| compound | symmetry | case | method | result |
|---|---|---|---|---|
| Sb4Se3S3 | Pmc21 | scheme: MBD-FI, parts: chains | HSE06+MBD-FI (on r2SCAN+rVV10's structures) | interchain binding energy (HSE06+MBD-FI) 388 meV/Å |
| In2Ti2O7 | Pnma | - | HSE | calculated band gap 2.6 eV |
| Al2 Ga1 In1 O6 | C2/c, monoclinic | - | r²SCAN | atomic volume 12 Å³ per atom |
| Mo1 Pt3 Si4 | Pnma, orthorhombic | - | GGA-PBEsol | formation enthalpy -0.7 eV/atom |